{"formula": "HgZnS2", "sg": "I-42d", "xc": "Stillinger-Weber (force field)", "V/N [A^3/atom]": 22.3}
{"formula": "TaW6", "sg": "I4/mmm, tetragonal", "case": "(001) surface plane, 11.1 Å thin film", "xc": "r2SCAN-L", "remark": "doubtful: it includes the strain energy of another functional's geometry", "specific surface energy [J m⁻²]": 4.36}
{"formula": "black phosphorus (P)", "xc": "rVV10", "K_0 [GPa]": 34, "experiment": "bulk modulus = 30.4 GPa (black, 298 K, isothermal)"}
{"formula": "ordered InAs0.75Sb0.25", "sg": "P-4m2, tetragonal", "case": "neutral point defect V_In (next to 2 As and 2 Sb), 32-atom host supercell, chemical potentials taken from the elemental phases", "xc": "DFT (PBEsol)", "remark": "doubtful", "E_form [eV]": 2.13}
{"formula": "Ag2SnTe3", "sg": "Cc, monoclinic", "case": "point defect Sb_Te (site 3 of 3), 16.7% Sb-doped", "xc": "r2SCAN meta-GGA", "lattice constant a [Å]": 7.884, "lattice constant b [Å]": 13.63, "c-axis length [Å]": 7.822, "⟨d⟩ from the doped site to its 4 NNs [Å]": 2.713, "ΔV_atom/V_atom [%]": -1.159}
{"formula": "CsCl-type RhIn", "sg": "Pm-3m", "case": "Sb substituting for Rh, 1 in 16", "xc": "DFT (PBEsol)", "density of states within about 0.4 eV of the Fermi energy [states/eV per atom]": 0.513}
{"formula": "InGa3P3Sb", "sg": "P3m1", "case": "(11-20) surface, 4.0 Å film", "xc": "r2SCAN meta-GGA", "specific surface energy [J m⁻²]": 0.48}
{"formula": "W4Mn3Cr5Ge2Si2", "sg": "Fmm2, orthorhombic", "xc": "r2SCAN meta-GGA", "net magnetization [μB/atom]": 0.71}
{"formula": "Zr4AuGa", "sg": "P4/mcc", "xc": "HSE06 hybrid DFT", "remark": "doubtful: it includes the strain energy of another functional's geometry", "E_form [eV atom⁻¹]": -0.42}
{"formula": "Cs4MgAs2", "sg": "R-3m, rhombohedral", "xc": "r2SCANh", "V/N [A^3/atom]": 49.0}
{"formula": "MgTaRu2", "sg": "Fm-3m, cubic", "case": "neutral point defect Mg_Ta, 32-atom host supercell, chemical potentials taken from the elemental phases", "xc": "LAK", "remark": "doubtful: it includes the strain energy of another functional's geometry", "E_form [eV]": 2.21}
{"formula": "SrInSn4", "sg": "Immm", "case": "(010) surface, 14.0 Å film", "xc": "MS-PBEl", "workfunction [eV]": 3.90}
{"formula": "Nb2Cr3Fe", "sg": "R-3m", "case": "Ti substituting for Nb, 1 in 8", "xc": "r2SCAN meta-GGA", "substitutional energy [eV]": -0.15}
{"formula": "Tl2InTiCl6", "sg": "R-3, rhombohedral", "xc": "vdW-DF", "E_form [eV atom⁻¹]": -1.67}
{"formula": "CaY2Cu", "sg": "P4/mmm, tetragonal", "case": "point defect Li_Cu, sublattice concentration 1/8", "xc": "r2SCAN meta-GGA", "density of states within about 0.4 eV of the Fermi energy [states/eV per atom]": 1.058}
{"formula": "W2FeB2", "sg": "P4/mbm", "case": "C substituting for B, 1 in 12", "xc": "r2SCAN meta-GGA", "substitutional energy [eV]": 2.20}